Simulation summary

r2SCAN + spin-orbit coupling run on Y(SeO3)F (P21/m), electrons finished: S at carrier concentration 1e+18 cm⁻³ and T = 900 K = -736 μV K⁻¹, S at carrier concentration 1e+19 cm⁻³ and T = 900 K = -538 μV K⁻¹, S at carrier concentration 1e+20 cm⁻³ and T = 900 K = -341 μV K⁻¹, S at carrier concentration 1e+21 cm⁻³ and T = 900 K = -158 μV K⁻¹
r²SCAN run on O6SbScZn2 (R3, No. 146), calculated at 300 K finished: frequency below which phonons contribute 50% of κL in 100 nm grains = 79 cm⁻¹, frequency below which phonons contribute 90% of κL in 100 nm grains = 278 cm⁻¹
r2SCAN+rVV10 run on Hf2S6Zr (C2/m, No. 12) finished: root mean square displacement (RMSD) of S along the crystallographic a axis at 298 K = 0.103 Å, r.m.s. amplitude of vibration of sulfur parallel to the b axis at 298 K = 0.085 Å, rms thermal displacement of S atoms parallel to c at 298 K = 0.104 Å
r2SCAN+U run on Ca2FeO12Si4Zn (C2, No. 5) (remark: without LO-TO splitting) finished: highest Γ-point phonon frequency = 1053 cm⁻¹